Simulation summary

Calculations on the gas-phase dissociation i-C3F7OCH3⁻ (in loosely held pieces) → CF3CF(O)CF3⁻ + CH3 (parent molecule: heptafluoroisopropyl methyl ether) with ωB97M-V//ωB97X-D3(BJ) (remark: not checked against measurements) yield an E_diss at 0 K of 0.11 eV.

With B3LYP-D4/C-PCM, we obtain for the reaction intermediate for cleavage of the Mo–O bond in MoO₂(OH)-OMoO₂OH (MoO₃ cluster model) by H₃PO₄ in aqueous solution (3 further explicit waters, etchant at 1 mol/L, a path on which the metal first binds the new group; at this point: with the bond whole and a new group other than water on the metal) a Mo(central)–O(leaving) bond length of 1.841 angstrom.

With scalar-relativistic PBE0, we obtain for the isolated neutral K–Pb diatomic system (pair energy minus the sum of the isolated-atom energies, lowest state found) (remark: not checked against measurements; lacks spin-orbit coupling, which matters here) a pair potential V(r) at r = 1.6 Å of 21.10 eV, a pair potential V(r) at r = 1.8 Å of 10.56 eV, a pair potential V(r) at r = 2 Å of 5.293 eV, a pair potential V(r) at r = 2.2 Å of 2.464 eV, a pair potential V(r) at r = 2.4 Å of 0.665 eV and a pair potential V(r) at r = 2.6 Å of -0.352 eV.

Calculations on a freestanding Hf₀.₅Zr₀.₅O₂ membrane with (111) faces and 5 cation layers, derived from the polar oIII polymorph (Pca2_1) (1 HF adsorbed for every 45 Å² of each face, alternately stacked Hf and Zr planes, polar direction parallel to c) with PBEsol on r2SCAN+rVV10 geometries (remark: not checked against measurements; includes the effect of the field from its faces' net charge) yield a slab energy in excess of the bulk crystal and free HF at 0 K, divided by the total area of both surfaces of 0.619 J m-2, an energy measured from the monoclinic (P21/c) bulk and a reservoir of free HF at 0 K of 230.5 meV per cation and an average adsorption energy E_ads per HF molecule, referenced to the clean slab (negative if favourable) of -2.072 eV.

With one-shot HSE06 on r2SCAN+rVV10 orbitals and geometries, we obtain for a free-standing (010) film of 7 cation layers cut from polar orthorhombic (Pca21) HfO2 (polar axis c, bare) (remark: not checked against measurements) a specific surface energy (mean of both faces) of 1.97 J m-2, a relative energy ΔE referenced to monoclinic P21/c bulk of 534.9 meV per cation and a polymorph energy of the bulk from which the slab was cut, measured from the monoclinic (P21/c) bulk of 71.9 meV per cation.

With harmonic transition-state theory on RPBE//rev-vdW-DF2, we obtain for the reaction CF3C(O)2CHC(CF3)O* → hfac* + O* on Ru(0001) (hfac: hexafluoroacetylacetonate) a 200 °C forward rate constant, log10(k/s⁻¹) of 10.0, a 300 °C forward rate constant, log10(k/s⁻¹) of 10.5, a 400 °C forward rate constant, log10(k/s⁻¹) of 10.9 and a log10 of the backward rate constant in site⁻¹ s⁻¹ at 300 °C and unit coverages of 1.7.

Calculations on the 10 non-hydroxyl O atoms (those within 4 Å of the defect) at interstitial H (charge -1; as a hydroxyl; nearest metals Zn at 2.5 Å, In at 2.7 Å, Ga at 2.7 Å, Ga at 2.9 Å and Ga at 3.0 Å) in non-crystalline In–Ga–Zn oxide with [In]:[Ga]:[Zn] = 2:1:2 with DFT-r2SCAN (remark: not checked against measurements; a learned potential made the glass; it may ionize in a larger cell; metals trap two of the electrons, and in HSE06 such forms are almost never as stable as charge +1; includes a lasting rearrangement of the glass; without the cell's charged background, about 0.2 eV higher per unit of positive charge) yield an initial-state contribution to the mean oxygen 1s binding-energy shift from the same atoms in the absence of the defect of -0.05 eV.

Calculations on regular network In-O bond near the interface of a-InGaZn₄O₇ with an a-HfO₂ overlayer (0.7 Å into the amorphous InGaZn4O7 from interface 2, total charge 0, reaction: among the atoms of In-O + HF, a step that breaks Ga-F, Zn-O, Zn-O, Zn-O, O-Hf, Hf-O, Hf-O and O-H and forms Zn-F, Zn-O, Zn-O, O-Hf, O-Hf, Hf-O, Hf-O and O-H) with RPBE (remark: one path at one site in one model; a more direct path may be much lower; an end point may not be fully relaxed; may include a change elsewhere in the stack; more than one step, with one saddle converged; not checked against measurements) yield a forward activation energy of 1.11 eV and a barrier height for the reverse reaction of 0.79 eV.

Calculations on an O atom (bonded to 1 In, 1 Ga and 1 Zn; 3.31 Å from the defect) at an O vacancy (charge 0; the missing O was bonded to 3 In and 1 Zn; nearest metals Zn at 1.8 Å, In at 1.9 Å, In at 2.1 Å, In at 2.2 Å and In at 3.6 Å) in non-crystalline In–Ga–Zn oxide with [In]:[Ga]:[Zn] = 2:1:1 with HSE06 on r2SCAN geometries (remark: such values missed their lab check; a learned potential made the glass; includes a lasting rearrangement of the glass) yield a C_Q (e²qQ/h) of ¹⁷O of 4.66 MHz.

Calculations on V_O with added F near the a-HfO₂/a-InGa₃Zn₂O₈ interface (d_int = 2.0 Å (in a-HfO₂, from interface #1)) with HISS (remark: one site in one model; not checked against measurements) yield an energy gain on capture of a free F atom (positive if bound) without change of the charge state +1 of 6.75 eV.

Calculations on an isolated 0.64 nm thick (001) slab of titanium disilicide in #70 (cell axes a, b, c in order of increasing length, atomic layers: 3, adsorbate: ordered atomic O on the top side, areal density: 5.1 atoms/nm²) with PBEsol on rescaled r2SCAN geometries (remark: not checked against measurements) yield an adsorption energy per O atom relative to ½ O₂ (negative = bound, no ZPE) of -3.72 eV.

Calculations on the CH₃CH₂C(O)CHCCHCH* + O* → CH₃CH₂C(O)CHCCHC* + OH* step on the (211) surface of Ir with rev-vdW-DF2 (remark: not checked against measurements) yield a reaction energy relative to isolated adsorbed species, without coadsorbate interactions of 0.01 eV.

Calculations on the reaction Co(tmeda)Cl2* + H* → Co(tmeda)Cl* + HCl* on Co/Si-terminated CoSi(100) (tmeda: tetramethylethylenediamine) with optB88-vdW//rev-vdW-DF2 (remark: this method puts whole depositions too far uphill) yield a reaction energy relative to isolated adsorbed species, without coadsorbate interactions of 1.19 eV.

Calculations on an O atom (bonded to 1 In and 3 Ga; 2.79 Å from the defect) at an O vacancy (charge 0; the missing O was bonded to 2 In and 2 Ga; nearest metals In at 2.0 Å, In at 2.0 Å, Ga at 2.1 Å, Ga at 2.5 Å and Ga at 3.1 Å) in amorphous In-Ga-O with In:Ga = 1:5 with LAK on r2SCAN geometries (remark: such values missed their lab check; a learned potential made the glass; the sign means little, as η is near 1) yield a C_Q (e²qQ/h) of ¹⁷O of 2.21 MHz.

With transition-state theory on rev-vdW-DF2//r2SCAN+rVV10, we obtain for H2 adsorbed on Cu2O(100) with 5.6 bridging OH per nm² (a model of copper's native oxide), carrying the product of RuCp2 → C10H9Ru* + H* (by C-H scission, and then H2O leaves to the gas, taking the surface's OH with it) (in-plane cell area 1.43 nm², pressure of the gas 10 Pa) (remark: not checked against measurements; the precursor's own reaction is doubtful) a log10 θ_mol,eq (fractional, non-reactive) at 250 °C of -7.4.

With r2SCAN+rVV10, we obtain for Ca-doped rocksalt ZnO with 50% of the cation sites substituted (fully relaxed, single Zn₂₄Ca₂₄O₄₈ SQS) an effective coordination number of Zn of 5.2, a mean interatomic distance from Zn to its bonded neighbors of 2.144 angstrom, an effective coordination number of Ca of 5.9, a mean interatomic distance from Ca to its bonded neighbors of 2.322 angstrom, an effective coordination number of O of 5.3 and a mean interatomic distance from O to its bonded neighbors of 2.220 angstrom.

With DFT (LDA), we obtain for polar orthorhombic (Pca21) HfO2 with Ce on 6.25% of the cation sites ((111) film at -2% biaxial strain, one quasi-random Hf30Ce2O64 cell, single domain, axis 1 the long one and 3 along the polarization as counted from fluorite) (remark: not checked against measurements) a C11 of 452 GPa, a C22 of 425 GPa, a C33 of 399 GPa, a C23 of 154 GPa, a C13 of 158 GPa and a C12 of 197 GPa.

Calculations on the reaction Si-H + H2 → Si-H + H2 of one molecule with one Si-H bond in a-Si:H (10% H, H₁₂Si₁₀₈ cell) (at one 1.5 Å bond picked for a low product, with the attacked Si bonded to 1 H and 3 Si, and the leaving H to 1 Si) with r2SCAN+rVV10 (remark: a learned potential made the glass; other bonds change too; some cells of the glass have a lower form; counted from a lower form of the glass) yield a change in zero-point energy from the isolated gas molecule and empty glass to the transition state of 0.03 eV.

Calculations on the reaction F* + H* → HF(g) (recombinative desorption) at two bonded surface atoms (Ge-F and Ge-H) on Si(110) surface with all other surface sites capped by H (A = 1.25 nm² per surface cell) with r2SCAN+rVV10 (remark: not checked against measurements) yield a reaction energy to the separated products of 1.92 eV, a ΔE_rxn (adsorbed products, before desorption) of 1.66 eV and a product desorption energy of 0.26 eV.

With r2SCAN + Landauer transport, we obtain for the Σ33 (225)[1-10] symmetric tilt grain boundary in fcc Ag (remark: this method missed its lab check; may include another fault beside the boundary; a lower structure may exist; may depend on the cell's size; the boundary changed form in its last relaxation) a specific resistance of 0.0921 fΩ m², a mean electron reflection probability of 7.43 % and a Landauer–Büttiker conductance per unit area of 0.8059 ×10¹⁵ S/m².

With HSE06-D3(BJ)//r2SCAN+rVV10, we obtain for the etch step (*Si)SiBr3 + HF(g) + H2O(g) → *SiH + H2O(g) + SiBr3F(g) (HF breaking the last Si-Si back bond, with H2O as the proton's relay) on Si(111):H with one H per top Si (surface area of 1.15 nm² per cell) (remark: not checked against measurements) a pre-reaction coadsorption energy of both molecules, negative when bound of -0.72 eV, a net reaction energy including product desorption, relative to the separated reactants of -0.45 eV, a reaction energy from the separated reactants to the adsorbed products, before desorption of -1.03 eV and a desorption energy of the two gaseous products together of 0.58 eV.

Calculations on the reaction BuSH → SBu* + H* (by S-H scission; BuSH = butanethiol) on W native oxide, modeled as a-WO₃ with 4.1 OH/nm² (A = 1.46 nm² per cell) with r2SCAN+rVV10 (remark: one patch of a glass that a learned potential made) yield a QTAIM charge of the reacting O atom at the transition state of -1.18 e, a QTAIM charge of the reacting W atom at the transition state of 2.86 e, a QTAIM charge of the reacting S atom at the transition state of -0.34 e and a QTAIM charge of the reacting H atom at the transition state of 0.43 e.

Calculations on one H2O molecule in a-SiBCN containing 8 at.% H (Si₂₈B₂₄N₅₄C₈H₁₀ cell) (most stable location in one simulation box, center-to-nearest-atom distance in undisturbed glass: 1.93 Å, shortest contact: H···N 1.58 Å) with r2SCAN+rVV10 (remark: not checked against measurements; the glass is a bond-switching model; for the intact gas, which may also react with the glass) yield an E(host + dissolved gas) − E(host) − E(free gas) of -1.26 eV and a zero-point vibrational energy (ZPVE) correction to the solution energy of 0.10 eV.

Calculations on a suspended 0.79 nm diameter [100]-oriented nanowire of titanium trialuminide in #139 (D022 structure, 12 atoms per repeat, as Al9Ti3) with DFT-r2SCAN (remark: magnetic here, unlike the bulk, perhaps spuriously) yield an average change in bond distances from the unrelaxed bulk cut to the optimized geometry of -2.0 % and a greatest width of the nanowire between atomic centres of 6.3 angstrom.